First-principles data

fluorinated alpha-Al2O3(0001), 15.3 F/nm², reaction Al(Me2amd)2* + F* → Al vacancy + AlF(Me2amd)2(g) (Me2amd = N,N'-dimethylacetamidinate) at a top Al atom (originally bonded to 3 O and 3 F), cell area 1.37 nm² by RPBE//r²SCAN+rVV10 (remark: not checked against measurements) → desorption energy of the etch product 0.14 eV
AlF3/α-AlF3(01-12) with one AlF3 unit added, reaction Al(NMe2)* + 2 F* → AlF2(NMe2)(g) at the added Al atom (originally bonded to 5 F), cell area 1.92 nm² by HSE06-D3(BJ)//r²SCAN+rVV10 (remark: not checked against measurements) → desorption energy of the etch product 3.71 eV